First-principles data

formula & system & functional & remark & result \\
\hline
bare GaAs(110) & etch step ClF3(g) → ClF (on 1 As) + 2 F (each on 1 Ga) (ClF3 breaking its Cl-F bond), 1.35 nm² cell & HSE06-D3(BJ)//r2SCAN+rVV10 & its k-points omit Γ, so the gap may be too wide & calculated gap of the thin slab with its surface states (before the step) 2.03 eV; highest occupied level of the slab (before the step, relative to vacuum) -5.70 eV; lowest unoccupied level of the slab (before the step, relative to vacuum) -3.67 eV \\
Si(100)-2×1 fully terminated by H–Si–Si–H dimers & reaction Si-H* + SiH3(NMe2) → Si-SiH3* + HNMe2 (ligand exchange on a hydrogen-ended surface), simulation cell of area 1.18 nm² & HSE06-D3(BJ)//r2SCAN+rVV10 & its k-points omit Γ, so the gap may be too wide & calculated gap of the thin slab with its surface states (before the step) 2.12 eV; highest occupied level of the slab (before the step, relative to vacuum) -5.50 eV; lowest unoccupied level of the slab (before the step, relative to vacuum) -3.38 eV; calculated gap of the thin slab with its surface states (at the transition state) 1.98 eV; calculated gap of the thin slab with its surface states (after the step, with any gaseous product gone) 2.13 eV; highest occupied level of the slab (after the step, with any gaseous product gone, relative to vacuum) -5.52 eV \\
amorphous SiO2 with 4.1 F per nm² & etch step (*O)2SiF2 + CHF3(g) → (*O)SiF3 + *OCHF2 (CHF3 breaking the Si-O back bond; once the site has reacted with 1 HF), at the Si that starts bonded to F at 1.56, F at 1.57, O at 1.60 and O at 1.60 Å, whose 1.60 Å bond breaks, 1.45 nm² cell & HSE06-D3(BJ)//r2SCAN+rVV10 & one edge is a state of the slab's back; one patch of a glass that a learned potential made; one site of one small amorphous model; the surface is metastable, as it has a lower form & calculated gap of the thin slab with its surface states (before the step) 7.67 eV; highest occupied level of the slab (before the step, relative to vacuum) -9.83 eV; lowest unoccupied level of the slab (before the step, relative to vacuum) -2.16 eV; calculated gap of the thin slab with its surface states (at the transition state) 3.79 eV; calculated gap of the thin slab with its surface states (with the products adsorbed) 7.70 eV \\
(10-10) surface of AlN with one NH2 group on each outermost aluminum atom and one hydrogen atom on each outermost nitrogen atom & reaction N-H* + Ti(OiPr)4 → N-Ti(OiPr)3* + iPrOH (first ligand exchange), simulation cell of area 0.93 nm² & HSE06-D3(BJ)//r2SCAN+rVV10 & - & calculated gap of the thin slab with its surface states (before the step) 4.90 eV; highest occupied level of the slab (before the step, relative to vacuum) -5.94 eV; lowest unoccupied level of the slab (before the step, relative to vacuum) -1.05 eV; calculated gap of the thin slab with its surface states (after the step, with any gaseous product gone) 4.78 eV; highest occupied level of the slab (after the step, with any gaseous product gone, relative to vacuum) -6.24 eV; lowest unoccupied level of the slab (after the step, with any gaseous product gone, relative to vacuum) -1.46 eV \\
Si0.5Ge0.5(100)(2×1) with two H per dimer (one on each atom) & etch step (*Ge)2(*GeH)SiF + HF(g) + H2O(g) → (*Ge)(*GeH)SiF2 + *GeH + H2O(g) (HF breaking the Si-Ge back bond, with H2O as the proton's relay), 1.22 nm² slab cell, reaction at the Si with starting bonds of 1.61 Å to F and 2.38, 2.39 and 2.45 Å to Ge, of which the 2.39 Å one is cleaved & HSE06-D3(BJ)//r2SCAN+rVV10 & its k-points omit Γ, so the gap may be too wide; one random arrangement of the alloy; the saddle covers only a later part of the step & calculated gap of the thin slab with its surface states (at the transition state) 1.83 eV \\
Ge(110), with one H on each top Ge atom & etch step (*Ge)(*GeH)2GeBr + HBr(g) → (*GeH)2GeBr2 + *GeH (HBr breaking the Ge-Ge back bond), 1.36 nm² cell & HSE06-D3(BJ)//r2SCAN+rVV10 & its k-points omit Γ, so the gap may be too wide & calculated gap of the thin slab with its surface states (before the step) 2.46 eV; highest occupied level of the slab (before the step, relative to vacuum) -5.38 eV; lowest unoccupied level of the slab (before the step, relative to vacuum) -2.93 eV; calculated gap of the thin slab with its surface states (at the transition state) 1.48 eV; calculated gap of the thin slab with its surface states (with the products adsorbed) 2.36 eV \\
non-crystalline InGaZnO4 bearing 6.9 surface OH groups per nm² & reaction O-H* + In(NMe2)3 → O-In(NMe2)2* + HNMe2 (first ligand exchange), simulation cell of area 1.16 nm² & HSE06-D3(BJ)//r2SCAN+rVV10 & one patch of a glass that a learned potential made & calculated gap of the thin slab with its surface states (before the step) 3.00 eV; highest occupied level of the slab (before the step, relative to vacuum) -6.69 eV; lowest unoccupied level of the slab (before the step, relative to vacuum) -3.68 eV; calculated gap of the thin slab with its surface states (at the transition state) 2.14 eV; calculated gap of the thin slab with its surface states (after the step, with any gaseous product gone) 1.92 eV; highest occupied level of the slab (after the step, with any gaseous product gone, relative to vacuum) -5.21 eV \\
NH2/NH-terminated β-Si3N4(0001) (6.0 NH2/nm², 6.0 NH/nm²) & etch step (*N)SiF3 + HF(g) + MeOH(g) → *NH + CH3OH(g) + SiF4(g) (HF breaking the last Si-N back bond, with MeOH as the proton's relay; once the site has reacted with 2 HF; the site also has a dative bond), in-plane cell area of 1.50 nm² & r2SCAN+rVV10 & the reference surface relaxed to a lower form & calculated gap of the thin slab with its surface states (before the step) 4.07 eV; calculated gap of the thin slab with its surface states (after the step, with any gaseous product gone) 3.73 eV \\
H-covered diamond(111) & neutral P atom on C's site, simulation cell of area 0.88 nm² & HSE06-D3(BJ)//r2SCAN+rVV10 & a carrier lies partly on the slab's underside; its k-points omit Γ, so the gap may be too wide & calculated gap of the thin slab with its surface states (with P in the top atomic layer) 2.33 eV; highest occupied level of the slab (with P in the top atomic layer, relative to vacuum) -3.32 eV; lowest unoccupied level of the slab (with P in the top atomic layer, relative to vacuum) -0.98 eV; calculated gap of the thin slab with its surface states (with P in the top atomic layer, without that site's H) 3.46 eV; highest occupied level of the slab (with P in the top atomic layer, without that site's H, relative to vacuum) -4.39 eV; lowest unoccupied level of the slab (with P in the top atomic layer, without that site's H, relative to vacuum) -0.92 eV \\
clean AlN(11-20) slab & neutral Sc atom on Al's site, simulation cell of area 1.07 nm² & HSE06-D3(BJ)//r2SCAN+rVV10 & its k-points omit Γ, so the gap may be too wide & calculated gap of the thin slab with its surface states (with Sc in the third atomic layer) 4.75 eV; highest occupied level of the slab (with Sc in the third atomic layer, relative to vacuum) -6.53 eV; lowest unoccupied level of the slab (with Sc in the third atomic layer, relative to vacuum) -1.79 eV; calculated gap of the thin slab with its surface states (with Sc in the fourth atomic layer) 4.76 eV; highest occupied level of the slab (with Sc in the fourth atomic layer, relative to vacuum) -6.60 eV; lowest unoccupied level of the slab (with Sc in the fourth atomic layer, relative to vacuum) -1.84 eV \\
bare GaN(10-10) & reaction TiCl4 → TiCl3* + Cl* (dissociative adsorption), 0.99 nm² cell & r2SCAN+rVV10 & - & calculated gap of the thin slab with its surface states (before the step) 1.92 eV \\
otherwise clean AlAs(110) & reaction SH* → S* + H* (decomposition of an adsorbed fragment; the group's H moves to a surface As atom that is three or more bonds from its site, and its S atom bonds to a surface Al atom that is two bonds from its site) at two bonded surface atoms (Al-SH and As-H), 1.36 nm² cell & HSE06-D3(BJ)//r2SCAN+rVV10 & its k-points omit Γ, so the gap may be too wide & calculated gap of the thin slab with its surface states (before the step) 2.27 eV; highest occupied level of the slab (before the step, relative to vacuum) -6.04 eV; lowest unoccupied level of the slab (before the step, relative to vacuum) -3.77 eV \\
otherwise H-covered diamond(110) & reaction BH2* → BH* + H* (decomposition of an adsorbed fragment; the group's H moves to a surface C atom that is bonded to its site) at two bonded surface atoms (C-BH2 and bare C), 1.07 nm² cell & HSE06-D3(BJ)//r2SCAN+rVV10 & its k-points omit Γ, so the gap may be too wide; other bonds change too; the surface rearranged as it relaxed & calculated gap of the thin slab with its surface states (at the transition state) 2.49 eV \\
pristine bixbyite In2O3(111) & etch step *InCl + HCl(g) → *InCl-Cl + H (on 1 O) (HCl splitting its H-Cl bond; once the site has reacted with 1 HCl), in-plane cell area of 1.78 nm² & HSE06-D3(BJ)//r2SCAN+rVV10 & - & calculated gap of the thin slab with its surface states (before the step) 2.38 eV; highest occupied level of the slab (before the step, relative to vacuum) -7.20 eV; lowest unoccupied level of the slab (before the step, relative to vacuum) -4.82 eV \\
a-Al2O3 surface at a coverage of 7.2 F nm⁻² & etch step *AlF + *O + HF(g) + HF(g) → *AlF-F + *O-H + HF(g) (HF splitting its H-F bond over AlF and O, with a second HF as the proton's relay), at a site with one Al, initially bonded to F at 1.78 Å and to O at 1.80, 1.88, 1.88 and 1.88 Å, 1.11 nm² cell & HSE06-D3(BJ)//r2SCAN+rVV10 & one patch of a glass that a learned potential made; one site of one small amorphous model; the surface is metastable, as it has a lower form & calculated gap of the thin slab with its surface states (before the step) 5.53 eV; highest occupied level of the slab (before the step, relative to vacuum) -9.30 eV; lowest unoccupied level of the slab (before the step, relative to vacuum) -3.77 eV; calculated gap of the thin slab with its surface states (at the transition state) 5.71 eV; calculated gap of the thin slab with its surface states (after the step, with any gaseous product gone) 5.74 eV; highest occupied level of the slab (after the step, with any gaseous product gone, relative to vacuum) -9.91 eV \\
fluorinated monoclinic ZrO2(001), with 7.5 bridging F per nm² & etch step *ZrF2 + HCl(g) → *ZrF2-Cl + H (on 1 O) (HCl splitting its H-Cl bond), 1.07 nm² cell & HSE06-D3(BJ)//r2SCAN+rVV10 & - & calculated gap of the thin slab with its surface states (before the step) 5.55 eV; highest occupied level of the slab (before the step, relative to vacuum) -8.92 eV; lowest unoccupied level of the slab (before the step, relative to vacuum) -3.36 eV; calculated gap of the thin slab with its surface states (with the products adsorbed) 4.82 eV \\
clean GaSb(110) surface & etch step HF(g) → F (on 1 Ga) + H (on 1 Sb) (HF splitting its H-F bond, starting over Ga and Sb), in-plane cell area of 1.58 nm² & HSE06-D3(BJ)//r2SCAN+rVV10 & its k-points omit Γ, so the gap may be too wide & calculated gap of the thin slab with its surface states (before the step) 1.66 eV; highest occupied level of the slab (before the step, relative to vacuum) -5.24 eV; lowest unoccupied level of the slab (before the step, relative to vacuum) -3.57 eV; calculated gap of the thin slab with its surface states (at the transition state) 1.59 eV; calculated gap of the thin slab with its surface states (with the products adsorbed) 1.59 eV \\
hydroxylated ZnO(0001) (wurtzite) with 5.6 μ-OH per nm² & reaction O-H* + SnCl4 → O-SnCl3* + HCl (first ligand exchange), simulation cell of area 1.08 nm² & HSE06-D3(BJ)//r2SCAN+rVV10 & other bonds change too; the polar slab has an unscreened field & calculated gap of the thin slab with its surface states (after the step, with any gaseous product gone) 2.90 eV; highest occupied level of the slab (after the step, with any gaseous product gone, relative to vacuum) -7.01 eV; lowest unoccupied level of the slab (after the step, with any gaseous product gone, relative to vacuum) -4.11 eV \\
clean InP(110) slab & reaction NH3(g) → NH2* + H* (dissociative adsorption; NH2 goes to the In atom and H to the P atom) at two bonded surface atoms (bare In and bare P), simulation cell of area 1.47 nm² & HSE06-D3(BJ)//r2SCAN+rVV10 & its k-points omit Γ, so the gap may be too wide & calculated gap of the thin slab with its surface states (before the step) 2.37 eV; highest occupied level of the slab (before the step, relative to vacuum) -5.83 eV; lowest unoccupied level of the slab (before the step, relative to vacuum) -3.46 eV; calculated gap of the thin slab with its surface states (with the products adsorbed) 2.17 eV \\